Simulation summary

| Formula | Space group | Theory | ΔEf [eV per atom] |
|---|---|---|---|
| La2NiSe | Cmcm | r2SCAN+rVV10 | -1.2 |
| hexagonal As1 Ca1 Pd1 | P6_3/mmc | r²SCAN | -1.0 |
| Ti2VPd9 | P4/mmm | r²SCAN | -0.5 |
| monoclinic Au2 Ba8 Pt1 | C2/m | r²SCAN | -0.5 |
| monoclinic Co1 Cs1 La1 O4 | P2_1/m | r2SCAN+U | -2.1 |
| BaCu2BSe4 | I-42m | r²SCAN | -0.7 |
| monoclinic C8H5BrO3 | P2_1/c | r2SCAN+rVV10 | -0.3 |
| orthorhombic Ag1 Cu2 F5 | Cmcm | r²SCAN | -1.6 |
| triclinic gallium ferrite | P1 | r2SCAN+U | -1.9 |
| Ti4Co2AgIn4 | P2/m | r²SCAN | -0.3 |
| monoclinic As4 Hf1 Y2 Zr1 | P2/m | r²SCAN | -1.5 |
| Hf3Zr13 | Amm2 | r²SCAN | 0.0 |
| tetragonal Ag2 O2 Zn1 | P4_32_12 | r²SCAN | -0.7 |
| triclinic C16H24O6 | P-1 | r2SCAN+rVV10 | -0.4 |
| V5Si3N | P63/mcm | r²SCAN | -0.8 |
| Ag4I2BrCl | I-42m | r2SCAN+rVV10 | -0.4 |
| tetragonal Cu1 Ta2 | I4/mcm | r²SCAN | 0.0 |
| orthorhombic Cu10 La1 Zr1 | Pmmm | r²SCAN | -0.1 |
| hexagonal F6 Hg4 O1 | P6_3mc | r²SCAN | -1.4 |
| monoclinic F6 K1 Li1 V1 | C2 | r2SCAN+U | -3.1 |
| orthorhombic Ca2 P1 Pd2 Pt6 | Amm2 | r²SCAN | -0.7 |
| monoclinic Au1 Cl2 Cs1 I2 | P2_1/c | r2SCAN+rVV10 | -0.9 |
| tetragonal Ca1 Cu2 Ga2 | I4/mmm | r²SCAN | -0.3 |
| SrCaCuO3 | Imm2 | r2SCAN+U | -2.4 |
| hexagonal Bi1 N2 Sn1 Ti4 | P-6m2 | r²SCAN | -1.1 |
| orthorhombic In1 Rh4 Zr3 | Pmma | r²SCAN | -0.8 |
| tetragonal Na1 P1 Se4 Tl2 | I-42m | r2SCAN+rVV10 | -0.6 |
| La2Ni3AuSn4 | P-4m2 | r²SCAN | -0.6 |
| tetragonal Ba4 Cu2 Hg1 O10 Tl2 | I4/mmm | r²SCAN | -1.7 |
| CuSbOS | P4/nmm | r²SCAN | -0.7 |
| monoclinic Mg2 Ru1 Zn6 | C2/m | r²SCAN | -0.1 |
| monoclinic La6 P2 Rh1 S3 | C2/m | r2SCAN+rVV10 | -2.0 |